{"formula": "2H-MoS2", "sg": "P63/mmc", "case": "N on S's site next to P on S's site, 2H polytype, at the measured lattice, charge 0, atom: Mo with 1 N at 2.00 Å, 4 S at 2.37 to 2.39 Å and 1 P at 2.42 Å, 2.0 Å from the defect", "xc": "PBEsol ΔSCF on r2SCAN geometries", "remark": "such values missed their lab check, which had only other elements", "core-level Mo 3d binding-energy shift (relative to the perfect crystal) [eV]": -0.14}
{"formula": "metal-insulator-metal stack (amorphous Al2O3, Mo(110) electrodes, O excess of 6.2 atoms/nm²)", "case": "Mo atom (bonded to 2 O at 2.06 to 2.23 Å and 7 Mo at 2.60 to 3.25 Å; 2.9 Å from the defect's centre; in the electrode's outer plane) at a Mo vacancy (0.3 Å outside the electrode's outer plane) in a stack", "xc": "LAK ΔSCF on r2SCAN geometries", "remark": "atoms' shifts narrowly missed their lab check; one small model of the interface; the stack has a lower, rebuilt form", "core-level Mo 3d binding-energy shift (relative to the same atom without the defect) [eV]": -0.13}
{"formula": "monolayer MoS2 capped with amorphous SiO2", "case": "Mo atom (bonded to 6 S at 2.38 to 2.39 Å; 3.1 Å into the monolayer MoS2 from the interface) in a stack", "xc": "HSE06 ΔSCF on HSE06+D3(BJ) geometries", "remark": "atoms' shifts narrowly missed their lab check; one small model of the interface", "core-level Mo 3d binding-energy shift (relative to the mean line inside the monolayer MoS2) [eV]": 0.00}